First-principles data

Calculations on a Sn_In center (site 2 of 3) in AlGa3In3Sb7 (space group Cm, No. 8) (1 in 9) with DFT-r2SCAN yield an a-axis lattice constant of 14.83 Å, a b of 4.488 Å and a c of 13.45 Å.

With DFT-r2SCAN, we obtain for a Na_Mg center (6-fold site) in Mg2Mo3O8 (space group P6_3mc, No. 186) (1 in 4) (remark: doubtful: this method may have relaxed the cell to another structure than the given one) an a-axis lattice constant of 5.763 Å, a c of 10.65 Å, an average distance from the impurity site to the 6 nearest atoms of 2.337 Å and a relative change in mean atomic volume of 3.433 %.

With r2SCAN+rVV10, we obtain for a Cr_Ta center in 1T-tantalum disulfide (11.1% Cr) an a-axis lattice constant of 3.374 Å, a c of 5.934 Å, an average distance from the impurity site to the 6 nearest atoms of 2.408 Å and a relative change in mean atomic volume of 0.208 %.

Calculations on rock-salt strontium sulfide (space group Fm-3m, No. 225) with DFT-HSE06 yield an a-axis lattice constant of 6.035 Å, a mass density of 3.616 g/cm³, a mean NN distance of 3.018 Å and a separation of the closest pair of atoms of 3.018 Å. Measurements on SrS (Fm-3m) find a = 6.024 Å (rock-salt (B1)) and a density of 3.7 g/cm³ (NaCl type).

With DFT-r2SCAN, we obtain for In substituting for Al (site 2 of 2) in Ga2AlAs3 (space group R3) (1 in 4) an a-axis lattice constant of 6.966 Å, a c of 19.89 Å, an average distance from the impurity site to the 4 nearest atoms of 2.605 Å and a relative change in mean atomic volume of 1.855 %.

With DFT-HSE06, we obtain for Cd2STe (space group Pmn2_1, No. 31) an a-axis lattice constant of 4.396 Å, a b of 8.837 Å, a c of 6.177 Å, a mass density of 5.321 g/cm³, a mean NN distance of 2.619 Å and a separation of the closest pair of atoms of 2.549 Å.

With DFT-r2SCAN, we obtain for In substituting for Mn in MnV2O4 (space group I41/amd) (1 in 4) (remark: not the ground state) an a-axis lattice constant of 6.084 Å, a c of 8.422 Å, an average distance from the impurity site to the 4 nearest atoms of 2.070 Å and a relative change in mean atomic volume of 1.917 %.

Calculations on a Pt_Ir center in Al4IrPd3 (space group R3, No. 146) (1 in 4) with DFT-r2SCAN yield an a-axis lattice constant of 6.910 Å, a c of 8.315 Å, an average distance from the impurity site to the 7 nearest atoms of 2.607 Å and a relative change in mean atomic volume of 0.200 %.

With DFT-r2SCAN, we obtain for As substituting for Ge in CoGaGe (space group Pnma) (12.5% As) an a-axis lattice constant of 7.804 Å, a b of 3.994 Å, a c of 5.556 Å, an average distance from the impurity site to the 10 nearest atoms of 2.659 Å and a relative change in mean atomic volume of 0.532 %.

Calculations on Ca2IN (space group P6_3/mmc, No. 194) with DFT-r2SCAN yield an a-axis lattice constant of 3.804 Å and a c of 14.52 Å.

Calculations on Y4Al4O11 (space group Pm) with DFT-r2SCAN yield an a-axis lattice constant of 5.176 Å, a b of 7.346 Å and a c of 5.322 Å.

With DFT-r2SCAN, we obtain for a Ga_Au center (site 1 of 3) in Au4Ca3 (space group R-3, No. 148) (1 in 16) an a-axis lattice constant of 13.85 Å, a c of 5.880 Å, an average distance from the impurity site to the 8 nearest atoms of 2.965 Å and a relative change in mean atomic volume of 0.243 %.

With DFT-r2SCAN, we obtain for an Ir_Cd center in wurtzite cadmium telluride (1 in 18) an a-axis lattice constant of 4.611 Å, a c of 7.567 Å, an average distance from the impurity site to the 4 nearest atoms of 2.643 Å and a relative change in mean atomic volume of -1.274 %.

With DFT-HSE06, we obtain for Ba2HSb (space group P4/nmm, No. 129) an a-axis lattice constant of 5.138 Å, a c of 9.701 Å, a mass density of 5.154 g/cm³, a mean NN distance of 2.859 Å and a mean Sb–neighbor distance (14 nearest neighbors) of 3.780 Å.

Calculations on a F_N center in CaNRh (space group P4/mmm, No. 123) (1 in 8) with DFT-r2SCAN yield an a-axis lattice constant of 3.585 Å, a c of 3.788 Å, an average distance from the impurity site to the 2 nearest atoms of 2.037 Å and a relative change in mean atomic volume of 0.899 %.

With DFT-r2SCAN, we obtain for a Te_As center in cobaltite (cobalt sulfarsenide) (1 in 8) an a-axis lattice constant of 5.610 Å, a b of 5.612 Å, a c of 5.606 Å, an average distance from the impurity site to the 4 nearest atoms of 2.431 Å and a relative change in mean atomic volume of 2.636 %.

With DFT-HSE06, we obtain for a Te_Al center in magnesium aluminate (space group I4_1/amd, No. 141) (1 in 8) an a-axis lattice constant of 5.814 Å, a c of 8.323 Å, an average distance from the impurity site to the 6 nearest atoms of 2.250 Å and a relative change in mean atomic volume of 6.616 %.

Calculations on a Si_Al center in Al2O9Sr3Ta (space group P-3m1, No. 164) (1 in 6) with DFT-r2SCAN yield an a-axis lattice constant of 5.435 Å, a c of 6.688 Å, an average distance from the impurity site to the 6 nearest atoms of 1.816 Å and a relative change in mean atomic volume of -1.202 %.

With DFT-r2SCAN, we obtain for a Ta_Ti center (12-fold site) in Se4Ti5 (space group I4/m, No. 87) (1 in 15) an a-axis lattice constant of 9.702 Å, a c of 3.486 Å, an average distance from the impurity site to the 12 nearest atoms of 2.803 Å and a relative change in mean atomic volume of 0.166 %.

With DFT-r2SCAN, we obtain for MoP4Ta2W (space group P-6m2, No. 187) an a-axis lattice constant of 3.273 Å, a c of 13.01 Å, a mass density of 10.54 g/cm³, a mean NN distance of 2.479 Å and a separation of the closest pair of atoms of 2.466 Å.

Calculations on an As_O center (4-fold site) in A-type yttrium oxide (space group P-3m1, No. 164) (11.1% As) with DFT-r2SCAN yield an a-axis lattice constant of 3.879 Å, a c of 6.111 Å, an average distance from the impurity site to the 4 nearest atoms of 2.769 Å and a relative change in mean atomic volume of 17.68 %.

Calculations on InPdSr (space group Pnma, No. 62) with DFT-r2SCAN yield an a-axis lattice constant of 7.614 Å, a b of 4.578 Å, a c of 8.564 Å, a mass density of 6.873 g/cm³, a mean NN distance of 2.947 Å and a separation of the closest pair of atoms of 2.826 Å.

Calculations on a Ge_C center (site 3 of 3) in C3Cu2S3 (space group P-1, No. 2) (1 in 12) with DFT-r2SCAN yield an a-axis lattice constant of 3.961 Å, a b of 8.231 Å, a c of 8.300 Å, an average distance from the impurity site to the 2 nearest atoms of 1.854 Å and a relative change in mean atomic volume of 3.638 %.

Calculations on As3GeIr4La2 (space group P-4m2, No. 115) with DFT-r2SCAN yield an a-axis lattice constant of 4.283 Å and a c of 10.14 Å.